First-principles data

With DFT-LDA, we obtain for rhombohedral SiGe (R-3m, no. 166) ((11-20) plane strained biaxially by -1%) an energy relative to the unstrained structure of 2.573 meV atom⁻¹ and a ⟨σ_∥⟩ (tension positive) of -2.022 GPa. With RPBE, we obtain for rhombohedral indium gallium zinc oxide (InGaZnO4) (R3m, no. 160) (+1.5% equibiaxial strain in (0001), other strain components zero) (remark: doubtful: it includes the strain energy of another functional's geometry) an energy relative to the unstrained structure of -3.199 meV atom⁻¹.